* the aqueous equilibrium [WO4]²⁻ + C2H6O2 ⇌ [WO3(C2H4O2)(H2O)]²⁻, ligand, in any protonation state: ethylene glycol: r2SCAN-D4/SMD//B3LYP-D4 with 12 explicit outer waters (remark: not checked against measurements, and ωB97M-V/SMD's mean absolute error on binding constants is 2.5 log units) log10 equilibrium constant (25 °C) -0.6
* aqueous conversion of [VO₂(C₂H₄O₂)(H₂O)₃]⁺ and C₂H₄O₂ into [VO₂(C₂H₄O₂)₂(H₂O)₂]⁺ and H₂O, ligand, in any protonation state: acetate: ωB97M-V/SMD//B3LYP-D4 with 12 explicit outer waters plus a DLPNO-CCSD(T) correction found without them (remark: not checked against measurements, and ωB97M-V/SMD's mean absolute error on binding constants is 2.5 log units) log10 equilibrium constant (25 °C) -3.2
* reaction [CrO₂(OH)₂] + C₆H₈O₇ ⇌ [CrO₂(C₆H₇O₇)(OH)] + H₂O in aqueous solution, ligand, in any protonation state: citrate: r2SCAN-D4/SMD//B3LYP-D4 with no outer waters (remark: not checked against measurements, and ωB97M-V/SMD's mean absolute error on binding constants is 9.3 log units) log10 equilibrium constant (25 °C) -2.2
* reaction of [Ge(OH)₆]²⁻ with C₆H₆O in water to give [Ge(C₆H₅O)(OH)₅]²⁻ and H₂O, ligand, in any protonation state: phenolate: ωB97M-V/SMD//B3LYP-D4 with no outer waters (remark: not checked against measurements, and ωB97M-V/SMD's mean absolute error on binding constants is 9.3 log units) log10 equilibrium constant (25 °C) 0.6, standard Gibbs free energy change for the reaction at 25 °C -3.5 kJ/mol
* reaction [Hf(C₆H₄O₂)(OH)₂(H₂O)₂] + C₆H₆O₂ ⇌ [Hf(C₆H₄O₂)₂(H₂O)₃] + H₂O in aqueous solution, ligand, in any protonation state: catecholate: ωB97M-V/C-PCM//B3LYP-D4 with no outer waters (remark: not checked against measurements, and ωB97M-V/SMD's mean absolute error on binding constants is 9.3 log units) log10 equilibrium constant (25 °C) 2.5
* reaction of [MoO₄]²⁻ with H₃PO₄ in water to give [MoO₃(HPO₄)]²⁻ and H₂O, ligand, in any protonation state: phosphate: r2SCAN-D4/SMD//B3LYP-D4 with 12 explicit outer waters (remark: not checked against measurements, and ωB97M-V/SMD's mean absolute error on binding constants is 2.5 log units) log10 equilibrium constant (25 °C) 0.8
* the aqueous equilibrium [Hf(OH)2(H2O)6]²⁺ + C6H6O2 ⇌ [Hf(C6H4O2)(H2O)6]²⁺ + 2 H2O, ligand, in any protonation state: catecholate: r2SCAN-D4/SMD//B3LYP-D4 with no outer waters (remark: not checked against measurements, and ωB97M-V/SMD's mean absolute error on binding constants is 9.3 log units) log10 equilibrium constant (25 °C) 4.8
* reaction of [MoO₂(C₂O₄)(OH)(H₂O)]⁻ with C₂H₂O₄ in water to give [MoO₂(C₂H₂O₄)(C₂O₄)(OH)]⁻ and H₂O, ligand, in any protonation state: oxalate: PBE0-D3(BJ)/SMD//B3LYP-D4 with no outer waters (remark: not checked against measurements, and ωB97M-V/SMD's mean absolute error on binding constants is 9.3 log units) log10 equilibrium constant (25 °C) -1.6
* aqueous ligand-exchange step [Ge(C₃H₂O₄)(OH)₃(H₂O)]⁻ + C₃H₄O₄ = [Ge(C₃H₂O₄)₂(OH)(H₂O)]⁻ + 2 H₂O, ligand, in any protonation state: malonate: r2SCAN-D4/SMD//B3LYP-D4 with no outer waters (remark: not checked against measurements, and ωB97M-V/SMD's mean absolute error on binding constants is 9.3 log units) log10 equilibrium constant (25 °C) 6.1
* reaction [As(C₂H₃O₂)(OH)₂] + C₂H₄O₂ ⇌ [As(C₂H₃O₂)₂(OH)] + H₂O in aqueous solution, ligand, in any protonation state: acetate: ωB97M-V/SMD//B3LYP-D4 with no outer waters (remark: not checked against measurements, and ωB97M-V/SMD's mean absolute error on binding constants is 9.3 log units) log10 equilibrium constant (25 °C) -3.7, standard Gibbs free energy change for the reaction at 25 °C 21.1 kJ/mol
* reaction [Pt(OH)₄(H₂O)₂] + C₂H₄O₂ ⇌ [Pt(C₂H₃O₂)(OH)₃(H₂O)₂] + H₂O in aqueous solution, ligand, in any protonation state: acetate: ωB97M-V/SMD//B3LYP-D4 with no outer waters (remark: not checked against measurements, and ωB97M-V/SMD's mean absolute error on binding constants is 9.3 log units) log10 equilibrium constant (25 °C) 6.1, standard Gibbs free energy change for the reaction at 25 °C -34.9 kJ/mol
* conversion of [Ge(OH)₄] to [Ge(C₆H₅O)(OH)₃(H₂O)] by uptake of one C₆H₆O molecule in water, ligand, in any protonation state: phenolate: PBE0-D3(BJ)/SMD//B3LYP-D4 with no outer waters (remark: not checked against measurements, and ωB97M-V/SMD's mean absolute error on binding constants is 9.3 log units) log10 equilibrium constant (25 °C) -7.6
* the aqueous equilibrium [Hf(OH)2(H2O)6]²⁺ + C2H6O2 ⇌ [Hf(C2H5O2)(OH)(H2O)6]²⁺ + H2O, ligand, in any protonation state: ethylene glycol: ωB97M-V/C-PCM//B3LYP-D4 with no outer waters (remark: not checked against measurements, and ωB97M-V/SMD's mean absolute error on binding constants is 9.3 log units) log10 equilibrium constant (25 °C) 3.3